Simulation summary

formula & space group & system & theory & remark & isotropic ²⁹Si hyperfine coupling a [MHz] & axial ²⁹Si hyperfine coupling b (A∥ = a + 2b) [MHz] \\
\hline
alpha-quartz silica & P3$_2$21, trigonal & C dopant on a Si site neighboring a C dopant on a Si site, charge +1, spin 1/2, about C1 symmetry, nucleus: Si with 4 O at 1.60 to 1.66 Å, 1.66 Å from the atom with the most spin & HSE & the isotropic part lacks core polarization & 40.4 & -0.82 \\
diamond cubic silicon & - & substitutional Co, charge -1, spin 1, about Cs symmetry, nucleus: Si with 1 Co at 2.31 Å and 3 Si at 2.34 to 2.35 Å, 2.31 Å from the atom with the most spin & HSE & the isotropic part lacks core polarization & -11.5 & -2.33 \\
β-Si3N4 & P63/m & Mg on Si's site, charge -1, spin 1/2, about Cs symmetry, nucleus: Si with 4 N at 1.72 to 1.74 Å, 1.74 Å from the atom with the most spin, mean of 2 alike & PBEsol on HSE06 geometries & the isotropic part lacks core polarization & 19.8 & 0.41 \\
4H-silicon carbide & - & Cu dopant on a Si site, 4H polytype, charge 0, spin 3/2, on the hexagonal site of Si, about C3v symmetry, nucleus: Si with 4 C at 1.86 to 1.90 Å, 3.1 Å from the atom with the most spin, mean of 3 alike & r2SCAN on HSE06 geometries & the isotropic part lacks core polarization & 3.90 & -0.58 \\
sinoite (disilicon dinitride oxide) & - & F dopant on an O site neighboring the N vacancy, charge -1, spin 1/2, about C1 symmetry, nucleus: Si with 1 O at 1.64 Å, 2 N at 1.74 to 1.76 Å and 1 Si at 2.52 Å, 3.6 Å from the atom with the most spin & r2SCAN on HSE06 geometries & the isotropic part lacks core polarization & -263 & -11.2 \\
zinc-blende Si$_{0.5}$Ge$_{0.5}$ & F$\bar{4}$3m, cubic & B dopant on a Ge site neighboring the Si vacancy, an ordered alloy, charge 0, spin 1/2, about Cs symmetry, nucleus: Si with 4 Ge at 2.39 to 2.43 Å, 5.95 Å from the atom with the most spin, mean of 2 alike & r2SCAN on HSE06 geometries & the isotropic part lacks core polarization & -23.0 & -4.15 \\